W₂NiCoP₄ (P3̄m1) by HSE06 → average DOS within approximately ±0.2 eV of the Fermi level 0.242 states/eV per atom
Cd5Se4Te (I-4), (100) surface, 14.6 Å film by HSE06 → conduction band minimum below the vacuum level 4.55 eV